Computed values

PBEsol on HSE06 geometries predicts that a vacancy on the In sublattice (V<sub>In</sub>) in bixbyite indium sesquioxide (charge 0, spin 1/2, on the In site with 6 O at a mean 2.19 Å, about C2 symmetry, nucleus: In with 6 O at 2.07 to 2.28 Å, 4.43 Å from the atom with the most spin, mean of 2 alike) has a C<sub>Q</sub>(¹¹⁵In) of 165 MHz and a ∫(ρ↑ − ρ↓) dV over the atom's Voronoi cell of 0.000 electrons.
PBEsol on HSE06 geometries predicts that a Zn–Ga defect pair (Zn<sub>Ga</sub>–Ga<sub>Zn</sub>) in indium gallium zinc oxide [P2/m, monoclinic] (Ga and Zn ordered in rows, charge +1, spin 1/2, about C1 symmetry, nucleus: In with 6 O at 2.15 to 2.21 Å, 4.68 Å from the atom with the most spin) has a C<sub>Q</sub>(¹¹⁵In) of 138 MHz and a ∫(ρ↑ − ρ↓) dV over the atom's Voronoi cell of 0.000 electrons.